amorphous HfO₂ with 6.7 OH groups/nm², Hf atom (in C4H13HfN2O; bonded to 2 N and O, and to 2 O of the surface) of the adsorbed product of the step O-Hf(NMe2)3* + H2O → O-Hf(NMe2)2(OH)* + HNMe2 (earlier: Hf(NMe2)4 binds at O-H and loses NMe2 as HNMe2), coverage 0.84 per nm²; r2SCAN on r2SCAN+rVV10 geometries (remark: one small patch, and a learned potential made the glass; the product may have lower forms); ground-state Bader charge of Hf 2.48 e; Bader charge of Hf with the core hole (hole charge included) 2.56 e; adsorbate Bader electron gain in the core-hole state (overstates charge transfer) 0.39